Q: What does MACE-MPA-0 (machine-learned potential) give for copper(II) chloride (CuCl₂) [Fm-3m] (remark: doubtful: it includes the strain energy of another functional's geometry)?
A: The relative energy E_rel (reference: P4/mmm structure) is 286.9 meV atom⁻¹.

Q: What does r2SCAN give for ordered SrZr₀.₅Ti₀.₅O₃ [P4mm] (remark: doubtful: it includes the strain energy of another functional's geometry)?
A: The relative energy E_rel (reference: P4/mmm structure) is -1.04 meV atom⁻¹.

Q: What does MEAM (force field) give for NiPd [R-3m]?
A: The relative energy E_rel (reference: P4/mmm structure) is 43.66 meV atom⁻¹.

Task: estimate the PBE result for B2 NbRu [Pm-3m] (remark: doubtful: it includes the strain energy of another functional's geometry).
Answer: relative energy E_rel (reference: P4/mmm structure) 22.85 meV atom⁻¹

Task: estimate the WC result for Pb2ZrTiO6 [P4/mmm] (started as Pmmm).
Answer: relative energy E_rel (reference: P4/mmm structure) 0.00 meV atom⁻¹

Task: estimate the LDA result for NiAg [R-3m] (remark: doubtful: it includes the strain energy of another functional's geometry).
Answer: relative energy E_rel (reference: P4/mmm structure) -3.80 meV atom⁻¹

Task: estimate the r2SCAN result for ordered PbHf₀.₅Ti₀.₅O₃ [R3m] (remark: doubtful: it includes the strain energy of another functional's geometry).
Answer: relative energy E_rel (reference: P4/mmm structure) -34.19 meV atom⁻¹

Q: What does MACE-MPA-0 (machine-learned potential) give for silver antimony telluride (AgSbTe₂) [P4₂/mmc]?
A: The relative energy E_rel (reference: P4/mmm structure) is 69.72 meV atom⁻¹.

Task: estimate the WC result for silver bismuth selenide (AgBiSe₂) [I4₁/amd] (remark: doubtful: it includes the strain energy of another functional's geometry).
Answer: relative energy E_rel (reference: P4/mmm structure) -48.76 meV atom⁻¹

Task: estimate the PW91 result for TiW [Cmmm] (remark: doubtful: it includes the strain energy of another functional's geometry).
Answer: relative energy E_rel (reference: P4/mmm structure) -156.0 meV atom⁻¹

Task: estimate the MACE-MPA-0 (machine-learned potential) result for NiPt [Pm-3m].
Answer: relative energy E_rel (reference: P4/mmm structure) 86.90 meV atom⁻¹

Task: estimate the PBE+U result for Ce3ZrO8 [C2/c].
Answer: relative energy E_rel (reference: P4/mmm structure) -19.69 meV atom⁻¹

Task: estimate the PBE result for RuIr [R-3m] (remark: doubtful).
Answer: relative energy E_rel (reference: P4/mmm structure) 19.39 meV atom⁻¹

Q: What does PBE give for ordered BaZr₀.₅Ti₀.₅O₃ [P4mm]?
A: The relative energy E_rel (reference: P4/mmm structure) is -15.22 meV atom⁻¹.

Q: What does WC give for NiCu [P-6m2] (remark: doubtful: it includes the strain energy of another functional's geometry)?
A: The relative energy E_rel (reference: P4/mmm structure) is -21.53 meV atom⁻¹.

Task: estimate the LDA result for LiCuH₂ [I-42d] (remark: doubtful: it includes the strain energy of another functional's geometry).
Answer: relative energy E_rel (reference: P4/mmm structure) -64.42 meV atom⁻¹

Task: estimate the LDA result for sodium bismuth titanate (NaBiTi₂O₆) [R3] (remark: doubtful: it includes the strain energy of another functional's geometry).
Answer: relative energy E_rel (reference: P4/mmm structure) -45.27 meV atom⁻¹

Q: What does MACE-MPA-0 (machine-learned potential) give for CaPbHf₂O₆ [P4mm]?
A: The relative energy E_rel (reference: P4/mmm structure) is -31.01 meV atom⁻¹.

Q: What does PBE+U give for Ba₂SnTiO₆ [P4/mmm] (Pmmm initial structure)?
A: The relative energy E_rel (reference: P4/mmm structure) is 0.00 meV atom⁻¹.

Task: estimate the SevenNet-l3i5 (machine-learned potential) result for BaPd2As2 [I4/mmm] (started as C2/m).
Answer: relative energy E_rel (reference: P4/mmm structure) -19.39 meV atom⁻¹

Task: estimate the r2SCAN result for PbSrHf₂O₆ [Fm-3m] (remark: doubtful: it includes the strain energy of another functional's geometry).
Answer: relative energy E_rel (reference: P4/mmm structure) -1.08 meV atom⁻¹

Task: estimate the LAK result for NaLaTi2O6 [Fm-3m] (remark: doubtful: it includes the strain energy of another functional's geometry).
Answer: relative energy E_rel (reference: P4/mmm structure) 29.74 meV atom⁻¹

Task: estimate the WC result for ordered Ba₀.₅Sr₀.₅TiO₃ [Cm] (remark: doubtful: it includes the strain energy of another functional's geometry).
Answer: relative energy E_rel (reference: P4/mmm structure) 1.20 meV atom⁻¹

Q: What does LAK give for Sr₂PbTiO₆ [I4/m] (remark: doubtful: it includes the strain energy of another functional's geometry)?
A: The relative energy E_rel (reference: P4/mmm structure) is -50.74 meV atom⁻¹.

Q: What does PET-OMAD-S (machine-learned potential) give for PbSn [R-3m] (initially R3m) (remark: doubtful: it relaxed to a cell whose proportions differ from the given one's by over 8%)?
A: The relative energy E_rel (reference: P4/mmm structure) is 0.80 meV atom⁻¹.

Q: What does PBE give for Ca2ZrTiO6 [P4mm] (remark: doubtful: it includes the strain energy of another functional's geometry)?
A: The relative energy E_rel (reference: P4/mmm structure) is -60.05 meV atom⁻¹.

Q: What does MACE-MPA-0 (machine-learned potential) give for rock-salt indium arsenide [Fm-3m]?
A: The relative energy E_rel (reference: P4/mmm structure) is -202.9 meV atom⁻¹.

Task: estimate the PBEsol result for L11 CoPt [R-3m].
Answer: relative energy E_rel (reference: P4/mmm structure) 55.58 meV atom⁻¹, isotropic Poisson ratio (VRH) 0.288, polycrystalline longitudinal sound velocity 5.138 km/s, transverse sound velocity v_t of the polycrystalline aggregate 2.805 km/s and Debye temperature from elastic constants 395.4 K

Task: estimate the r2SCAN result for ordered SrHf₀.₅Ti₀.₅O₃ [I4/m] (remark: doubtful: it includes the strain energy of another functional's geometry).
Answer: relative energy E_rel (reference: P4/mmm structure) -21.30 meV atom⁻¹

Q: What does revPBE give for Cd2SSe [P4/mmm] (started as Pmm2) (remark: doubtful: it includes the strain energy of another functional's geometry)?
A: The relative energy E_rel (reference: P4/mmm structure) is -0.18 meV atom⁻¹.

Q: What does PBE give for ordered Mg₀.₇₅Zn₀.₂₅O [Pm-3m]?
A: The relative energy E_rel (reference: P4/mmm structure) is -1.98 meV atom⁻¹.

Task: estimate the PBEsol result for ordered Hf₀.₅Zr₀.₅O₂ [P2₁/c] (remark: doubtful: it includes the strain energy of another functional's geometry).
Answer: relative energy E_rel (reference: P4/mmm structure) 7.18 meV atom⁻¹